Calculated properties

Compound & Symmetry & Functional & Volume per atom [A^3/atom] \\
\hline
Cu3VTe4 & P-43m & HSE06 hybrid DFT & 26.7 \\